DFT results

[r2SCAN] Zr2RhAl3(02-21) (space group R-3m): work function = 4.0 eV
[r2SCAN+rVV10] CaY3In4(01-18) (space group R-3m): work function = 3.6 eV
[r2SCAN] Th2C (space group R-3m), (10-14) surface: work function = 3.0 eV
[r2SCAN+rVV10] Ni2BiTe (space group P-6m2), (11-22) surface, no spin: work function = 4.3 eV
[r2SCAN] AcMg2Cu(112) (space group Cmcm): work function = 3.4 eV
[r2SCAN] Mn3Co4Ge(01-15) (space group R-3m): work function = 4.2 eV
[r2SCAN] CoPd5(151) (space group Cmmm): work function = 4.8 eV
[PBEsol] V4SiN3(10-12) (space group P63/mmc): work function = 3.9 eV
[r2SCAN+rVV10] In3S4(0001) (space group R-3m): work function = 5.3 eV
[r2SCAN] cementite (Fe3C) (space group Pnma), (101) surface: work function = 4.2 eV
[r2SCAN+rVV10] Ca3Bi2O(110) (space group Cmcm): work function = 4.0 eV
[r2SCAN] Hf2Zn(103) (space group I4/mmm): work function = 4.4 eV
[r2SCAN] YSc4O(100) (space group Cmcm): work function = 3.2 eV
[r2SCAN] ScSi (space group Pnma), (211) surface: work function = 3.8 eV
[PBEsol] HfAu(001) (space group P4/nmm): work function = 4.8 eV
[r2SCAN] LaMg2Ga4 (space group Immm), (112) surface: work function = 3.9 eV